DFT results

[rev-vdW-DF2//r2SCAN+rVV10] clean p(2×2)-reconstructed Si(100) surface with asymmetric (buckled) dimers after uptake of 8.5 H atoms/nm², removal of one surface atom as SiH2(g), cell area 1.18 nm² (remark: not checked against measurements; a rebuilt layer, which a real surface needn't reach; an upper bound): energy of removal at the most favourable site found, using surface ligands where any are needed = 4.35 eV
[r2SCAN+rVV10] initially clean Cu(110) after adsorption of 16.7 S atoms per nm², removal of one surface atom as Cu(g), cell area 0.72 nm² (remark: not checked against measurements; a rebuilt layer, which a real surface needn't reach; an upper bound): energy of removal at the most favourable site found, using surface ligands where any are needed = 4.54 eV